Computed values

With PBEsol, we obtain for Mg₂Ti₂Ir₂InAl (P-4m2) a photon energy at which the absorption coefficient reaches 10 μm⁻¹ of 1.362 eV, a spectral reflectance at 589 nm of 61.60 %, a RI at 589 nm of 4.760, an imaginary refractive index (589 nm) of 4.051, a RI at 193 nm of 1.795 and an imaginary refractive index (193 nm) of 2.405.

Calculations on BaSrCaFeO6 (P4/nmm) with PBEsol yield a magnetic moment of 0.4 μ_B/atom.